Calculated properties

Ti2Fe2CoRhGa2 (space group P-4m2) | DFT (r2SCAN) | rhodium 4d occupation number per atom: 8.3 | centre of gravity of the occupied Rh 4d states with respect to the Fermi energy: -3.67 eV | gallium 4s occupation number per atom: 1.2 | centre of gravity of the occupied Ga 4s states with respect to the Fermi energy: -7.87 eV | gallium 4p occupation number per atom: 2.6 | centre of gravity of the occupied Ga 4p states with respect to the Fermi energy: -3.84 eV
Y8SiAs4S3 (space group R-3m) | DFT (r2SCAN) | yttrium 4d occupation number per atom: 2.0 | silicon 3p occupation number per atom: 3.3 | centre of gravity of the occupied Si 3p states with respect to the Fermi energy: -1.84 eV | arsenic 4s occupation number per atom: 1.5 | centre of gravity of the occupied As 4s states with respect to the Fermi energy: -11.17 eV | arsenic 4p occupation number per atom: 4.0
GaNb3(PO4)6 (space group R3) | DFT (r2SCAN) | gallium 4s occupation number per atom: 0.5 | DOS-weighted average of E − E_VBM over occupied Ga 4s states: -7.69 eV | gallium 4p occupation number per atom: 0.8 | DOS-weighted average of E − E_VBM over occupied Ga 4p states: -5.19 eV | niobium 4d occupation number per atom: 2.5 | DOS-weighted average of E − E_VBM over occupied Nb 4d states: -4.61 eV
PbCdZnCl6 (space group P-31c) | r²SCAN+rVV10 | lead 6s occupation number per atom: 2.0 | DOS-weighted average of E − E_VBM over occupied Pb 6s states: -5.96 eV | lead 6p occupation number per atom: 1.2 | cadmium 4d occupation number per atom: 10 | DOS-weighted average of E − E_VBM over occupied Cd 4d states: -6.96 eV | zinc 3d occupation number per atom: 10
Li2TaSbO6 (space group R3) | DFT (r2SCAN) | tantalum 5d occupation number per atom: 2.3 | DOS-weighted average of E − E_VBM over occupied Ta 5d states: -3.45 eV | antimony 5s occupation number per atom: 0.6 | DOS-weighted average of E − E_VBM over occupied Sb 5s states: -7.76 eV | antimony 5p occupation number per atom: 1.0 | DOS-weighted average of E − E_VBM over occupied Sb 5p states: -4.57 eV
Ba3SrCa2W2O12 (space group P1) | DFT (r2SCAN) | barium 5p occupation number per atom: 5.9 | DOS-weighted average of E − E_VBM over occupied Ba 5p states: -10.50 eV | tungsten 5d occupation number per atom: 3.1 | DOS-weighted average of E − E_VBM over occupied W 5d states: -3.78 eV | oxygen 2p occupation number per atom: 5.1 | DOS-weighted average of E − E_VBM over occupied O 2p states: -1.74 eV
Ca3Ge2Si2 (space group C2/m) | DFT (r2SCAN) | germanium 4s occupation number per atom: 1.6 | centre of gravity of the occupied Ge 4s states with respect to the Fermi energy: -8.53 eV | germanium 4p occupation number per atom: 3.5 | centre of gravity of the occupied Ge 4p states with respect to the Fermi energy: -2.53 eV | silicon 3p occupation number per atom: 3.3 | centre of gravity of the occupied Si 3p states with respect to the Fermi energy: -3.42 eV
Ca3HfZr2As6 (space group C2/m) | DFT (r2SCAN) | hafnium 5d occupation number per atom: 2.8 | zirconium 4d occupation number per atom: 2.8 | arsenic 4s occupation number per atom: 1.6 | centre of gravity of the occupied As 4s states with respect to the Fermi energy: -10.59 eV | arsenic 4p occupation number per atom: 4.3 | centre of gravity of the occupied As 4p states with respect to the Fermi energy: -2.50 eV
Y2CuAg (space group P4/mmm) | DFT (r2SCAN) | yttrium 4d occupation number per atom: 2.2 | centre of gravity of the occupied Y 4d states with respect to the Fermi energy: -1.85 eV | copper 3d occupation number per atom: 9.7 | centre of gravity of the occupied Cu 3d states with respect to the Fermi energy: -2.96 eV | silver 4d occupation number per atom: 9.7 | centre of gravity of the occupied Ag 4d states with respect to the Fermi energy: -5.40 eV
Pd5Zn2In (space group Pbam) | DFT (r2SCAN) | indium 5p occupation number per atom: 2.3 | centre of gravity of the occupied In 5p states with respect to the Fermi energy: -3.54 eV
TiNb2B6 (space group P6/mmm) | DFT (r2SCAN) | titanium 3d occupation number per atom: 2.9 | centre of gravity of the occupied Ti 3d states with respect to the Fermi energy: -3.53 eV | niobium 4d occupation number per atom: 4.1 | centre of gravity of the occupied Nb 4d states with respect to the Fermi energy: -4.59 eV | boron 2p occupation number per atom: 2.5 | centre of gravity of the occupied B 2p states with respect to the Fermi energy: -6.02 eV
Sr2Pd3ZnAl4 (space group P-4m2) | DFT (r2SCAN) | palladium 4d occupation number per atom: 9.4 | centre of gravity of the occupied Pd 4d states with respect to the Fermi energy: -3.58 eV | zinc 3d occupation number per atom: 9.9 | centre of gravity of the occupied Zn 3d states with respect to the Fermi energy: -7.59 eV | aluminum 3p occupation number per atom: 2.4 | centre of gravity of the occupied Al 3p states with respect to the Fermi energy: -2.56 eV
La5IrGa2 (space group Pbam) | DFT (r2SCAN) | lanthanum 5d occupation number per atom: 2.1 | centre of gravity of the occupied La 5d states with respect to the Fermi energy: -1.62 eV | lanthanum 4f occupation number per atom: 0.1 | centre of gravity of the occupied La 4f states with respect to the Fermi energy: -1.46 eV | iridium 5d occupation number per atom: 7.9 | centre of gravity of the occupied Ir 5d states with respect to the Fermi energy: -2.96 eV
KZnSnTe3 (space group P21/m) | r²SCAN+rVV10 | tin 5p occupation number per atom: 2.1 | tellurium 5s occupation number per atom: 1.8 | centre of gravity of the occupied Te 5s states with respect to the Fermi energy: -11.04 eV | tellurium 5p occupation number per atom: 4.7 | centre of gravity of the occupied Te 5p states with respect to the Fermi energy: -2.36 eV
CsYCuBr5 (space group C2/c) | r²SCAN+rVV10 | cesium 5p occupation number per atom: 6.0 | DOS-weighted average of E − E_VBM over occupied Cs 5p states: -8.03 eV | yttrium 4d occupation number per atom: 1.7 | copper 3d occupation number per atom: 9.9 | DOS-weighted average of E − E_VBM over occupied Cu 3d states: -0.47 eV | bromine 4p occupation number per atom: 5.5
BaPt3As (space group Cmcm) | DFT (r2SCAN) | arsenic 4p occupation number per atom: 3.6 | centre of gravity of the occupied As 4p states with respect to the Fermi energy: -4.85 eV
CsZnRhF6 (space group Imma) | DFT (r2SCAN) | cesium 5p occupation number per atom: 6.0 | DOS-weighted average of E − E_VBM over occupied Cs 5p states: -6.84 eV | zinc 3d occupation number per atom: 9.9 | DOS-weighted average of E − E_VBM over occupied Zn 3d states: -4.06 eV | rhodium 4d occupation number per atom: 7.1 | DOS-weighted average of E − E_VBM over occupied Rh 4d states: -1.92 eV
Co6ZnGa5 (space group Cmmm) | DFT (r2SCAN) | cobalt 3d occupation number per atom: 8.0 | centre of gravity of the occupied Co 3d states with respect to the Fermi energy: -1.84 eV | zinc 3d occupation number per atom: 9.9 | centre of gravity of the occupied Zn 3d states with respect to the Fermi energy: -7.48 eV | gallium 4s occupation number per atom: 1.1 | centre of gravity of the occupied Ga 4s states with respect to the Fermi energy: -7.73 eV
Y2Ru2Ge (space group C2/c) | DFT (r2SCAN) | germanium 4p occupation number per atom: 2.9 | centre of gravity of the occupied Ge 4p states with respect to the Fermi energy: -3.24 eV
La2Zn4InSi3 (space group P-4m2) | DFT (r2SCAN) | lanthanum 5d occupation number per atom: 2.4 | centre of gravity of the occupied La 5d states with respect to the Fermi energy: -3.24 eV | lanthanum 4f occupation number per atom: 0.2 | centre of gravity of the occupied La 4f states with respect to the Fermi energy: -1.81 eV | zinc 3d occupation number per atom: 9.9 | centre of gravity of the occupied Zn 3d states with respect to the Fermi energy: -8.27 eV
CaFe2Al2B (space group P4/mmm) | DFT (r2SCAN) | iron 3d occupation number per atom: 6.9 | centre of gravity of the occupied Fe 3d states with respect to the Fermi energy: -2.44 eV | aluminum 3p occupation number per atom: 2.5 | centre of gravity of the occupied Al 3p states with respect to the Fermi energy: -2.72 eV | boron 2p occupation number per atom: 2.7 | centre of gravity of the occupied B 2p states with respect to the Fermi energy: -3.31 eV
NH4KI2 (space group I41/amd) | DFT (r2SCAN) | iodine 5p occupation number per atom: 5.7 | DOS-weighted average of E − E_VBM over occupied I 5p states: -0.49 eV
AuV2O6 (space group P-1) | r²SCAN+U | gold 5d occupation number per atom: 9.0 | DOS-weighted average of E − E_VBM over occupied Au 5d states: -3.69 eV | vanadium 3d occupation number per atom: 2.9 | DOS-weighted average of E − E_VBM over occupied V 3d states: -4.71 eV | oxygen 2p occupation number per atom: 4.8 | DOS-weighted average of E − E_VBM over occupied O 2p states: -4.15 eV
C12H26Cl4N2O2Pt (space group P-1) | r²SCAN+rVV10 | carbon 2p occupation number per atom: 3.0 | DOS-weighted average of E − E_VBM over occupied C 2p states: -4.39 eV | oxygen 2p occupation number per atom: 4.4 | DOS-weighted average of E − E_VBM over occupied O 2p states: -4.67 eV | chlorine 3p occupation number per atom: 5.4 | DOS-weighted average of E − E_VBM over occupied Cl 3p states: -1.40 eV